Crystal & Case & Theory & Remark & Energy relative to the polar o-phase (Pca2_1) [meV per formula unit] \\
\hline
monoclinic (P21/c) Hf0.25Zr0.75O2 with Si on 3.12% of the cation sites & stress-free, one quasi-random Zr24Hf7SiO64 cell & r2SCAN & not checked against measurements & -52.7 \\
Hf0.25Zr0.75O2 + 6.25 at.% Si (cation basis), orthorhombic Pbca, antipolar & fully relaxed Zr23Hf7Si2O64 supercell, one special quasi-random structure & PBEsol & not checked against measurements; a more distorted form of the stress-free polar phase is lower & 19.2 \\
HfO2 in its antipolar Pbca polymorph with 6.25% of the cation sites occupied by La, 1.56% O vacancies for compensation and a layered dopant arrangement filling adjacent cation planes in turn normal to the polar phase's b direction & Hf30La2O63 supercell, cell shape and volume relaxed to zero stress & r2SCAN & not checked against measurements & -14.6 \\
Hf0.5Zr0.5O2:Y,Mo (12.5 and 6.25 cat%, respectively) in the monoclinic P21/c phase & fully relaxed Hf13Zr13Y4Mo2O64 supercell, one special quasi-random structure & PBEsol & not checked against measurements & -41.6 \\
vacancy-compensated Cr-doped Hf0.5Zr0.5O2 (monoclinic, P21/c) with 12.5% Cr on cation sites and 3.12% vacancies on O sites & fully relaxed Hf14Zr14Cr4O62 supercell, one special quasi-random structure & PBEsol & not checked against measurements & -58.6 \\
tetragonal (P42/nmc) phase of Hf0.75Zr0.25O2 doped with Y on 12.5% of cation sites, with 3.12% of the O sites vacant for charge compensation & fully relaxed Hf21Zr7Y4O62 supercell, one special quasi-random structure & PBEsol & the same calculation in r2SCAN+rVV10 missed its lab check & -6.1 \\
dual cation-doped m-HfO2 (P21/c) with Al on 6.25% and Gd on 6.25% of cation sites and charge-compensating vacancies on 3.12% of O sites & fully relaxed Hf28Al2Gd2O62 supercell, one special quasi-random structure & r2SCAN+rVV10 & not checked against measurements; the polar phase is strongly distorted & -26.8 \\
tetragonal (P42/nmc) Hf0.5Zr0.5O2 with Ca on 6.25% of the cation sites and Ta on 12.5% of the cation sites & stress-free, one quasi-random Hf13Zr13Ta4Ca2O64 cell & HSE06 on r2SCAN+rVV10 geometries & the same calculation in r2SCAN+rVV10 missed its lab check; the tetragonal cell is distorted, and is tetragonal only on average & 21.6 \\
monoclinic (P21/c) HfO2 with Y on 3.12% of the cation sites and V on 3.12% of the cation sites & stress-free, one quasi-random Hf30YVO64 cell & r2SCAN+rVV10 & not checked against measurements & -37.3 \\
HfO2 + 6.25 at.% La + 6.25 at.% V (cation basis), orthorhombic Pbca, antipolar & fully relaxed Hf28La2V2O64 supercell, one special quasi-random structure & r2SCAN & not checked against measurements & 9.9 \\
Hf0.5Zr0.5O2 + 3.12 at.% Ba + 6.25 at.% Ta (cation basis), orthorhombic Pbca, antipolar & fully relaxed Zr15Hf14Ta2BaO64 supercell, one special quasi-random structure & PBEsol & not checked against measurements & -15.1 \\
tetragonal (P42/nmc) phase of HfO2 doped with Pr on 6.25% of cation sites, with 1.56% of the O sites vacant for charge compensation & fully relaxed Hf30Pr2O63 supercell, one special quasi-random structure & LDA & the same calculation in r2SCAN+rVV10 missed its lab check; the tetragonal cell is distorted, and is tetragonal only on average & 23.1 \\